Calculated properties

CSnO4 (space group P21) was studied in DFT-PBE, where its lowest optical phonon frequency at Γ (imaginary shown as negative) equals 99.77 cm-1.
TiS (space group P-6m2, hexagonal) (+2% strain along [0001], no Poisson relaxation) was studied in PET-OMAD-S (machine-learned potential), where its lowest optical phonon frequency at Γ (imaginary shown as negative) equals 338.6 cm-1.
PdFe2 (space group C2/c, monoclinic) was studied in EAM (force field), where its lowest optical phonon frequency at Γ (imaginary shown as negative) equals 85.30 cm-1.
Within DFT-PBE, CdCuF3 (space group P2/m, monoclinic) is found to have a lowest optical phonon frequency at Γ (imaginary shown as negative) of 54.78 cm-1.
Within EAM (force field), TaCu5 (space group P6_322, hexagonal) is found to have a lowest optical phonon frequency at Γ (imaginary shown as negative) of 61.09 cm-1.
TaSiC2 (space group R3m, rhombohedral) was studied in PET-MAD-S 1.6 (machine-learned potential), where its lowest optical phonon frequency at Γ (imaginary shown as negative) equals 179.7 cm-1.
Within MACE-MPA-0 (machine-learned potential), LaRu2Ge2 (space group I4/mmm, tetragonal) (+2% biaxial strain parallel to (110)) is found to have a lowest optical phonon frequency at Γ (imaginary shown as negative) of 68.31 cm-1.
Measurements on SnO2 (P42/mnm) find an electronic permittivity of 4.1 (approximate value) and a refractive index of 2.09 (at 589 nm). Within DFT-PBE, SnO2 (space group P6_222, hexagonal) is found to have a lowest optical phonon frequency at Γ (imaginary shown as negative) of -93.56 cm-1, a direction-averaged optical dielectric constant of 3.100 and a long-wavelength refractive index n_∞ averaged over polarisation directions of 1.761.